the MgAl$_{2}$Se$_{4}$(211) surface in I$\bar{4}$ was studied in r2SCAN+rVV10, where its specific surface energy equals 0.75 J/m².